First-principles data

In2Ca2O5 (No. 46)
functional: HSE06
remark: or more
minimum vertical separation between the two lowest conduction bands near the CBM (HSE06): 3 eV

ilmenite-type MgGeO3 (R-3)
functional: HSE06
remark: or more
minimum vertical separation between the two lowest conduction bands near the CBM (HSE06): 3 eV